| Compound | System | Method | Remark | E_ads of both molecules together before reaction (negative if bound) [eV] |
|---|---|---|---|---|
| β-Si3N4(0001) terminated with 6.0 NH2/nm² and 6.0 NH/nm² | etch step (*N)SiF3 + HCl(g) + H2O(g) → *NH + H2O(g) + SiClF3(g) (HCl breaking the last Si-N back bond, with H2O as the proton's relay; once the site has reacted with 2 HF; the site also has a dative bond), 1.50 nm² cell | r2SCAN+rVV10 | not checked against measurements; a proton is already shared or passed in the adsorbed state; the reference surface relaxed to a lower form | -1.72 |